Formula & Space group & Case & Theory & Remark & Result \\
\hline
tetragonal hafnium titanate & No. 113 & +1.2% biaxial strain parallel to (001) & PBEsol & - & cell volume per atom 11.6 A^3/atom \\
tetragonal Ti2PdZn & No. 123 & +1% biaxial strain parallel to (001) & PBEsol & - & cell volume per atom 15.2 A^3/atom \\
Ge3Si & R3m & -1.2% biaxial strain in the (11-20) plane & HSEsol & - & calculated band-gap energy 0.86 eV \\
InAl2Sb3 & P3m1 & - & LDA & - & cell volume per atom 22.9 A^3/atom \\
orthorhombic Fe4Co & No. 69 & -1% biaxial strain parallel to (001) & EAM (force field) & - & E_strained − E_unstrained 2.586 meV/atom; average in-plane stress (σxx + σyy)/2 (tensile > 0) -3.660 GPa \\
tetragonal Rb4CuVF8 & No. 123 & - & r2SCAN & - & maximum local spin moment 2.530 μ_B \\
cubic iron monophosphide & No. 216 & - & LDA & without LO-TO splitting & highest-frequency Γ mode without LO–TO splitting 473 cm^-1 \\
Zn4S3O & P3m1 & +2% biaxial strain in the (0001) plane & PBEsol & - & lattice parameter along the a axis 3.734 Å; c-axis length 11.71 Å; ρ 4.388 g/cm^3; mean NN distance 2.198 Å; min. Zn–1NN distance 1.950 Å; first-shell Zn bond distance (max.) 2.326 Å \\